DFT results

Q: What does DFT (LDA) give for CO$_2$-III?
A: The total-energy difference E − E_P42/mnm is 2.94 meV per atom.